Compound	Symmetry	Functional	Remark	Lowest optical phonon at the zone centre (negative if imaginary) [cm⁻¹]
Ca4ZnAl intermetallic	P4/mmm, #123	DFT (PBEsol)	-	59.46
Mg3Y3CuZn2 intermetallic	P-62m, #189	DFT (PBEsol)	-	94.34
Rb2TeBr4I2	I4/m, #87	DFT (PBEsol)	-	22.19
MnCo4 intermetallic	I4/m, #87	DFT (PBEsol)	doubtful	213.9